Computed values

a mean-field microkinetic model on RPBE//rev-vdW-DF2 (worse than guessing on published processes) run on thermal ALD recipe for Mo on Mo(110) that doses Mo(CH2CHCH2)Cp(CO)2, HI and H2 in that order, doses: 10 Pa for 2 s then 100 Pa for 10 s then 100 Pa for 10 s, with 5 s purges (remark: this model missed its lab check; the precursor already loosens a ligand as it lands; the model has no sink for the precursor's carbon, so any that stays limits growth; no growth of Mo, with solid C favoured; that may be false, as this functional puts deposition too far uphill) finished: net areal density of Mo atoms added per cycle at 100 °C = 0.00 atoms/nm², net areal density of Mo atoms added per cycle at 200 °C = 0.00 atoms/nm², net areal density of Mo atoms added per cycle at 400 °C = 0.058 atoms/nm²